{"compound": "gaseous SiCl3(OMe)", "system": "name: trichloro(methoxy)silane", "method": "PBE0-D3(BJ)//ωB97X-D3(BJ)", "remark": "not checked against measurements", "vertical ionization energy [eV]": 11.00, "adiabatic ionization energy [eV]": 10.40, "adiabatic electron affinity [eV]": 0.44, "anion vertical detachment energy [eV]": 2.60}
{"compound": "gaseous NiBr2", "system": "name: nickel dibromide", "method": "ωB97M-V//ωB97X-D3(BJ)", "remark": "not checked against measurements", "vertical ionization energy [eV]": 10.72, "adiabatic electron affinity [eV]": 3.14}
{"compound": "gaseous TaMe3", "system": "name: trimethyltantalum", "method": "B2GP-PLYP-D3(BJ)//ωB97X-D3(BJ)", "remark": "not checked against measurements; a ground state's spin is unsure", "vertical ionization energy [eV]": 6.35, "adiabatic ionization energy [eV]": 6.12}
{"compound": "gaseous MoCp(CO)2", "system": "name: dicarbonyl(cyclopentadienyl)molybdenum", "method": "B2GP-PLYP-D3(BJ)//ωB97X-D3(BJ)", "vertical ionization energy [eV]": 7.23}
{"compound": "gaseous Zn(iPr)2", "system": "name: diisopropylzinc", "method": "r2SCAN-D4//ωB97X-D3(BJ)", "remark": "this method's mean absolute error is over its lab check's limit", "vertical ionization energy [eV]": 7.74}
{"compound": "gaseous SnMe3(dmp)", "system": "name: (3-dimethylaminopropyl)trimethyltin", "method": "PBE0-D3(BJ)//ωB97X-D3(BJ)", "remark": "not checked against measurements", "vertical ionization energy [eV]": 7.84, "adiabatic ionization energy (the cation is rearranged) [eV]": 7.01}
{"compound": "gaseous LaH2(OH)", "system": "name: dihydrido(hydroxo)lanthanum", "method": "ωB97M-V//ωB97X-D3(BJ)", "remark": "not checked against measurements", "vertical ionization energy [eV]": 8.67, "adiabatic ionization energy (the cation is rearranged) [eV]": 6.24, "vertical electron affinity [eV]": 0.46, "adiabatic electron affinity [eV]": 0.53, "anion vertical detachment energy [eV]": 0.63}
{"compound": "gaseous AlH(OMe)2", "system": "name: hydridodimethoxoaluminium", "method": "PBE0-D3(BJ)//ωB97X-D3(BJ)", "remark": "not checked against measurements", "vertical ionization energy [eV]": 9.88, "adiabatic ionization energy [eV]": 9.56}
{"compound": "gaseous Co(NMe2)2", "system": "name: bis(dimethylamido)cobalt", "method": "ωB97M-V//ωB97X-D3(BJ)", "remark": "not checked against measurements; spin-contaminated", "vertical ionization energy [eV]": 7.00}
{"compound": "gaseous B(SH)2", "system": "name: bis(sulfanyl)boron", "method": "B2GP-PLYP-D3(BJ)//ωB97X-D3(BJ)", "remark": "not checked against measurements", "vertical ionization energy [eV]": 8.02, "adiabatic ionization energy [eV]": 6.90, "vertical electron affinity [eV]": 0.44, "adiabatic electron affinity [eV]": 1.05, "anion vertical detachment energy [eV]": 1.51}
{"compound": "gaseous CoCp", "system": "name: (cyclopentadienyl)cobalt", "method": "B2GP-PLYP-D3(BJ)//ωB97X-D3(BJ)", "vertical ionization energy [eV]": 7.03}
{"compound": "gaseous HfF4(PH3)", "system": "name: tetrafluoro(phosphine)hafnium", "method": "PBE0-D3(BJ)//ωB97X-D3(BJ)", "remark": "not checked against measurements", "vertical ionization energy [eV]": 11.45, "adiabatic ionization energy (the cation is in loosely held pieces) [eV]": 9.67, "adiabatic electron affinity [eV]": 0.34, "anion vertical detachment energy [eV]": 1.44}
{"compound": "gaseous RuCpMe(CO)2", "system": "name: dicarbonyl(cyclopentadienyl)(methyl)ruthenium", "method": "r2SCAN-D4//ωB97X-D3(BJ)", "remark": "not checked against measurements", "vertical ionization energy [eV]": 8.11, "adiabatic ionization energy [eV]": 7.81, "adiabatic electron affinity [eV]": 0.36, "anion vertical detachment energy [eV]": 1.11}
{"compound": "gaseous SnH2(thf)", "system": "name: dihydrido(tetrahydrofuran)tin", "method": "B2GP-PLYP-D3(BJ)//ωB97X-D3(BJ)", "remark": "not checked against measurements", "vertical ionization energy [eV]": 7.69, "adiabatic ionization energy (the cation is in loosely held pieces) [eV]": 6.52, "adiabatic electron affinity (the anion is in loosely held pieces) [eV]": 0.65, "anion vertical detachment energy (the anion is in loosely held pieces) [eV]": 1.36}
{"compound": "gaseous ZnMeCl", "system": "name: chloro(methyl)zinc", "method": "ωB97M-V//ωB97X-D3(BJ)", "vertical ionization energy [eV]": 11.00}
{"compound": "gaseous RuO2H", "system": "name: hydridodioxoruthenium", "method": "CCSD(T)//ωB97X-D3(BJ)", "remark": "not checked against measurements; spin-contaminated", "vertical ionization energy [eV]": 10.60}
{"compound": "gaseous CuCl(SMe2)", "system": "name: chloro(dimethyl sulfide)copper", "method": "ωB97M-V//ωB97X-D3(BJ)", "remark": "not checked against measurements; unsure, as CCSD(T) disagrees; the double hybrid and the other functionals disagree", "vertical ionization energy [eV]": 8.90, "anion vertical detachment energy (the anion is rearranged) [eV]": 3.44}
{"compound": "gaseous SiF2ClI", "system": "name: chlorodifluoroiodosilane", "method": "PBE0-D3(BJ)//ωB97X-D3(BJ)", "vertical ionization energy [eV]": 10.42, "adiabatic ionization energy [eV]": 10.05}
{"compound": "gaseous Ba(OH)2", "system": "name: dihydroxobarium", "method": "CCSD(T)//ωB97X-D3(BJ)", "remark": "not checked against measurements", "vertical ionization energy [eV]": 9.35, "adiabatic ionization energy [eV]": 8.25, "vertical electron affinity [eV]": 0.27, "adiabatic electron affinity [eV]": 0.35, "anion vertical detachment energy [eV]": 0.37}
{"compound": "gaseous In(SiH3)", "system": "name: (silyl)indium", "method": "PBE0-D3(BJ)//ωB97X-D3(BJ)", "remark": "not checked against measurements", "vertical ionization energy [eV]": 7.38, "adiabatic ionization energy [eV]": 7.10, "vertical electron affinity [eV]": 0.71, "adiabatic electron affinity [eV]": 0.78, "anion vertical detachment energy [eV]": 0.80}
{"compound": "gaseous AlMe3(NH3)", "system": "name: amminetrimethylaluminium", "method": "B2GP-PLYP-D3(BJ)//ωB97X-D3(BJ)", "remark": "not checked against measurements", "vertical ionization energy [eV]": 8.94, "adiabatic ionization energy [eV]": 7.94}
{"compound": "gaseous WO2H2", "system": "name: dihydridodioxotungsten", "method": "PBE0-D3(BJ)//ωB97X-D3(BJ)", "remark": "not checked against measurements", "vertical ionization energy [eV]": 11.68, "adiabatic ionization energy [eV]": 11.61, "vertical electron affinity [eV]": 1.63, "adiabatic electron affinity [eV]": 1.97, "anion vertical detachment energy [eV]": 2.59}
{"compound": "gaseous SiH3I", "system": "name: iodosilane", "method": "PBE0-D3(BJ)//ωB97X-D3(BJ)", "vertical ionization energy [eV]": 9.69, "adiabatic ionization energy [eV]": 9.46}
{"compound": "gaseous Ta(NtBu)H2", "system": "name: (tert-butylimido)dihydridotantalum", "method": "B2GP-PLYP-D3(BJ)//ωB97X-D3(BJ)", "remark": "not checked against measurements", "vertical ionization energy [eV]": 7.19, "adiabatic ionization energy [eV]": 6.80, "vertical electron affinity [eV]": 0.52}